Calculated properties

Calculations on B3 aluminum arsenide (applied [001]–[110] shear of +1.5%) with PBEsol yield a calculated Eg^dir of 1.835 eV. Experiment gives unstrained AlAs (F-43m) a smallest direct gap of 3.02 eV (300 K).
With PBEsol, we obtain for Sr2ZnGa3Al4 in P-4m2 a mean atomic volume of 20.5 A^3/atom.
With PBEsol, we obtain for tetragonal Al₂PSb in I-42d (remark: without LO-TO splitting) a highest optical phonon frequency at Γ of 418 1/cm.
Calculations on monoclinic SnAuAg₄ in C2 (under uniaxial strain of -2.4% in the [001] direction) with r2SCAN yield a density of states N(E) averaged over approximately EF ± 0.2 eV of 0.272 states/eV per atom and a uniaxial stress (tension positive) of -1.592 GPa.
With r2SCAN+rVV10, we obtain for monoclinic Sn₃STe₂ in Cm a mean atomic volume of 29.5 A^3/atom.
Calculations on monoclinic GaPS₂Se₂ in C2 with vdW-DF-C09 yield a calculated band gap of 1.95 eV.
Calculations on NaPbSeI in R3m with PBEsol yield a static refractive index n(0) averaged over directions of 2.614.
Calculations on Pb4SiGe3 in P3m1 with HSE06 yield a density of states N(E) averaged over approximately EF ± 0.2 eV of 0.063 states/eV per atom.
With HSE06, we obtain for YCoAl5 in P4/mmm an E_form of -0.44 eV per atom.
Calculations on tetragonal CuAuY₂ in P4/mmm with PET-MAD-S 1.6 (machine-learned potential) yield an elastic stiffness coefficient c44 of 33.66 GPa, a VRH Poisson's ratio of 0.319, an isotropic aggregate VP of 3.834 km/s, a transverse acoustic velocity vT in polycrystalline form of 1.977 km/s and a θD from elastic constants of 234.8 K.
Calculations on orthorhombic Sn₃PbSe₄ in Cmmm with optB88-vdW yield an E_form of -0.57 eV per atom.
Calculations on trigonal Zn₂Co in P-3m1 with PBEsol (remark: without LO-TO splitting) yield a highest optical phonon frequency at Γ of 257 1/cm.
With r2SCAN, we obtain for cubic AgPdYMg in F-43m an E_form of -0.54 eV per atom.
With PBEsol, we obtain for tetragonal Zn₂AgZr₃ in P4/mmm a lowest zone-center optical phonon frequency (negative if imaginary) of 78.91 1/cm.
With HSE06, we obtain for trigonal Mn₆CoMg₃O₁₆ in P3m1 (remark: not the ground state) a calculated band gap of 2.64 eV.
With TM, we obtain for hexagonal PdIr in P-6m2 a density of states N(E) averaged over approximately EF ± 0.2 eV of 1.700 states/eV per atom and an average electron speed at the Fermi level of 2.865 10⁵ m/s.
With PBEsol, we obtain for tetragonal Zn₂Sr₃Ca in P4mm (lattice parameters set to BaSr₃Zn₂ values) a density of states N(E) averaged over approximately EF ± 0.2 eV of 0.837 states/eV per atom, a directionally averaged bare plasma frequency of 3.619 eV, an ab-plane unscreened plasma frequency of 3.647 eV, an ωp ∥ c of 3.563 eV, a direction-averaged resistivity scaling figure of merit (ρ0λ) of 20.25 10⁻¹⁶ Ω m² and a ρλ perpendicular to the c-axis of 19.28 10⁻¹⁶ Ω m².
Calculations on rhombohedral ZnK₄Sb₂ in R-3m with r2SCAN yield a mean atomic volume of 42.8 A^3/atom.
With vdW-DF3-opt2, we obtain for monoclinic Al₂Ga₂As₂PSb in P2 a me* of 0.08 m_e.
With PBEsol, we obtain for orthorhombic W₂HfC₂ in Immm (lattice parameters set to TiW₂C₂ values) a lowest zone-center optical phonon frequency (negative if imaginary) of 157.9 1/cm.
With PET-MAD-S 1.6 (machine-learned potential), we obtain for orthorhombic InAlRaTe₄ in I222 (remark: without LO-TO splitting) a highest optical phonon frequency at Γ of 302 1/cm.
With rVV10, we obtain for monoclinic silicon arsenide (pressure: 3 GPa) a lowest zone-center optical phonon frequency (negative if imaginary) of 67.28 1/cm.
With LDA, we obtain for cubic CoMnZrGe in F-43m (lattice parameters set to TiMnCoGe values) a net spin moment of 0.00 Bohr magnetons per atom.
Calculations on VCo3 in Pm-3m with LDA yield an E_form of -0.28 eV per atom.
Calculations on monoclinic Cd₂Cs₂BrCl₅ in Cm with r2SCAN yield a mean atomic volume of 30.1 A^3/atom.
With rev-vdW-DF2, we obtain for hexagonal SnNaN in P6₃mc a calculated band gap of 1.00 eV.
With PET-MAD-S 1.6 (machine-learned potential), we obtain for trigonal MgSrNI in P-3m1 an E_form of -1.03 eV per atom.
Calculations on monoclinic Zr₂TiHfS₆Se₂ in Cm with HSE06+D3 yield a mean atomic volume of 22.9 A^3/atom.
With HSE06, we obtain for monoclinic Ca₂N₂F in C2/c a mean atomic volume of 14.8 A^3/atom.
Calculations on Ga3P2As in P3m1 (-2.25% biaxial strain in the (0001) plane, other dimensions held) with PBEsol yield a calculated band gap of 1.05 eV.
Calculations on orthorhombic SnHf₂ in Cmmm with AM05 yield a density of states N(E) averaged over approximately EF ± 0.2 eV of 0.683 states/eV per atom.
Calculations on monoclinic Nb₃AgO₈ in C2/c with r2SCAN yield a me* of 1.63 m_e.